First-principles data

Calculations on Ge4Si in R3m with optB88-vdW yield a volume of 24 Å³/atom.

Calculations on MnRu2Sb in R-3m with N12 yield a volume of 15 Å³/atom.

With DFT (r2SCAN), we obtain for In2S2Se in Imm2 a volume of 28 Å³/atom.

With DFT-PBEsol, we obtain for Cu2PbTe3 in Imm2 (remark: without LO-TO splitting) a top optical phonon of 186 cm-1.